Task: estimate the optB88-vdW result for the (101) surface of Hf5TaFe4 (P4/mmm) (9.2 Å film).
Answer: electronic density of states near the Fermi level (within about 0.2 eV) 0.819 states/eV per atom

Q: What does r2SCAN+SOC give for a (100)-oriented surface of VRuAg2 (P4/nmm) (8.8 Å slab)?
A: The electronic density of states near the Fermi level (within about 0.2 eV) is 0.461 states/eV per atom.

Q: What does r2SCAN+rVV10 give for a (100)-oriented surface of BaAg5Zn2 (Immm) (10.4 Å slab)?
A: The electronic density of states near the Fermi level (within about 0.2 eV) is 0.393 states/eV per atom.

Task: estimate the v2-sregTM result for a (110)-oriented surface of B1 InAs (4.0 Å slab).
Answer: electronic density of states near the Fermi level (within about 0.2 eV) 0.330 states/eV per atom

Task: estimate the BEEF-vdW result for a (101)-oriented surface of BaFeP (P4/nmm) (10.6 Å slab).
Answer: electronic density of states near the Fermi level (within about 0.2 eV) 0.829 states/eV per atom, spin polarization near the Fermi level -17.53 % and largest atomic spin magnetic moment 1.144 μB

Task: estimate the PBEsol result for the (110) surface of Pt2PdCu3 (P4/mmm) (5.8 Å film).
Answer: electronic density of states near the Fermi level (within about 0.2 eV) 0.984 states/eV per atom

Task: estimate the PBEsol result for a (100)-oriented surface of CaRh2Ge2 (I4/mmm) (6.2 Å slab).
Answer: electronic density of states near the Fermi level (within about 0.2 eV) 0.600 states/eV per atom

Q: What does MS0 give for a (100)-oriented film of La2ScGe2 (around 8 Å in thickness, indices relative to the ordered structure's axes)?
A: The electronic density of states near the Fermi level (within about 0.2 eV) is 1.043 states/eV per atom.

Task: estimate the PBEsol result for a (11-20)-oriented surface of LuPtP (P-6m2) (10.1 Å slab).
Answer: electronic density of states near the Fermi level (within about 0.2 eV) 0.328 states/eV per atom

Task: estimate the rev-vdW-DF2 result for a (11-20)-oriented surface of ordered Hf0.5Zr0.5As0.5P0.5 (P-3m1) (5.5 Å slab).
Answer: electronic density of states near the Fermi level (within about 0.2 eV) 0.430 states/eV per atom

Q: What does HSE06 give for Hf3Rh2NiGa3 (P-62m)?
A: The electronic density of states near the Fermi level (within about 0.2 eV) is 0.378 states/eV per atom.

Q: What does HSEsol give for a (100)-oriented film of Ti2Pt2In (thickness: approx. 7 Å, indexing: ordered cell, substitution: Pd for outermost Pt)?
A: The electronic density of states near the Fermi level (within about 0.2 eV) is 0.647 states/eV per atom.

Task: estimate the r2SCAN result for NpAsS (P4/nmm).
Answer: electronic density of states near the Fermi level (within about 0.2 eV) 0.530 states/eV per atom, spin polarization near the Fermi level 70.92 % and largest atomic spin magnetic moment 3.779 μB

Q: What does r2SCAN give for a (010)-oriented surface of Nb8Fe (Fmmm) (14.5 Å slab)?
A: The electronic density of states near the Fermi level (within about 0.2 eV) is 0.931 states/eV per atom.

Q: What does r2SCAN+rVV10 give for Ir3Ni (P4/mmm)?
A: The electronic density of states near the Fermi level (within about 0.2 eV) is 0.952 states/eV per atom and the average band velocity magnitude at E_F is 4.660 10⁵ m/s.

Q: What does r2SCAN give for Sc2RhGeSi (C2/m)?
A: The electronic density of states near the Fermi level (within about 0.2 eV) is 0.500 states/eV per atom.

Q: What does r2SCAN give for a (100)-oriented film of MgYAl4 (~9 Å thick ({11-20} of the parent hexagonal lattice), outermost Mg replaced by Zn) (remark: doubtful)?
A: The electronic density of states near the Fermi level (within about 0.2 eV) is 0.414 states/eV per atom.

Q: What does r2SCAN give for the (110) surface of MgZr2Pt (P4mm) (4.7 Å film)?
A: The electronic density of states near the Fermi level (within about 0.2 eV) is 1.043 states/eV per atom.

Task: estimate the HSE06 result for a (100)-oriented surface of Nb6VPd (I4/mmm) (9.1 Å slab).
Answer: electronic density of states near the Fermi level (within about 0.2 eV) 0.739 states/eV per atom

Q: What does PBEsol give for a (001)-oriented surface of IrCo (I41/amd) (9.3 Å slab) (remark: doubtful)?
A: The electronic density of states near the Fermi level (within about 0.2 eV) is 1.418 states/eV per atom, the spin polarization near the Fermi level is -10.75 % and the largest atomic spin magnetic moment is 1.390 μB.

Task: estimate the LDA result for a (010) film of Sc3Ta2NbC6 (about 14 Å thick ({11-20} on the underlying hexagonal axes), with Hf for the outermost Sc).
Answer: electronic density of states near the Fermi level (within about 0.2 eV) 0.308 states/eV per atom

Q: What does HSE06 give for ordered Ta3W0.5Mo0.5 (I4/mmm)?
A: The electronic density of states near the Fermi level (within about 0.2 eV) is 0.908 states/eV per atom.

Q: What does r2SCAN give for the (100) surface of Ca2Rh2Sb (C2/c) (14.4 Å film)?
A: The electronic density of states near the Fermi level (within about 0.2 eV) is 0.368 states/eV per atom.

Q: What does optB86b-vdW give for a (111)-oriented film of Fr2WBr6 (around 12 Å in thickness, indices relative to the ordered structure's axes)?
A: The electronic density of states near the Fermi level (within about 0.2 eV) is 1.394 states/eV per atom.

Q: What does LDA give for a (10-10)-oriented surface of CaCdPb (P-62m) (13.3 Å slab)?
A: The electronic density of states near the Fermi level (within about 0.2 eV) is 0.361 states/eV per atom.

Task: estimate the PBEsol result for a (100)-oriented surface of NbW4Mo (C2/m) (11.7 Å slab).
Answer: electronic density of states near the Fermi level (within about 0.2 eV) 0.682 states/eV per atom

Task: estimate the r2SCAN result for the (001) surface of TiTa2Ge6 (C222) (6.7 Å film).
Answer: electronic density of states near the Fermi level (within about 0.2 eV) 0.765 states/eV per atom

Q: What does PBEsol give for a (100)-oriented surface of VNi3 (Pmmn) (8.1 Å slab)?
A: The electronic density of states near the Fermi level (within about 0.2 eV) is 0.901 states/eV per atom.

Q: What does LDA give for a (110)-oriented surface of L21 MgNi2Sb (4.3 Å slab) (remark: doubtful)?
A: The electronic density of states near the Fermi level (within about 0.2 eV) is 0.680 states/eV per atom.

Q: What does HSE06 give for a (11-20)-oriented surface of ordered HfSb0.25As0.25P0.5 (P-6m2) (5.6 Å slab)?
A: The electronic density of states near the Fermi level (within about 0.2 eV) is 0.248 states/eV per atom.

Q: What does v2-sregTM give for a (110) film of ThSe (about 10 Å thick, with Hf for the outermost Th)?
A: The electronic density of states near the Fermi level (within about 0.2 eV) is 0.756 states/eV per atom.

Task: estimate the HISS result for a (100)-oriented surface of Y5SnSe4 (I4/m) (4.6 Å slab) (remark: doubtful).
Answer: electronic density of states near the Fermi level (within about 0.2 eV) 0.289 states/eV per atom